1. CdPSe3, sheet: DFT (LDA) VBM depth below vacuum 5.78 eV
2. Ga3PAs2 (I-4m2): PET-OMat-S (machine-learned potential) C44 50.99 GPa, Poisson's ratio ν_H in the Hill approximation 0.238, Vickers hardness (empirical model) 6.113 GPa, longitudinal sound velocity v_l (polycrystalline) 4.990 km s⁻¹, transverse wave speed c_T in a polycrystalline solid 2.924 km s⁻¹, Debye temperature from elastic constants 340.4 K
3. CuNiSe2 (P3m1): PET-OMat-S (machine-learned potential) C44 5.27 GPa, Poisson's ratio ν_H in the Hill approximation 0.458, longitudinal sound velocity v_l (polycrystalline) 3.721 km s⁻¹, transverse wave speed c_T in a polycrystalline solid 1.041 km s⁻¹, Debye temperature from elastic constants 130.6 K
4. NaBrF (I4/mmm): DFT (LDA) computed min. direct gap 0.878 eV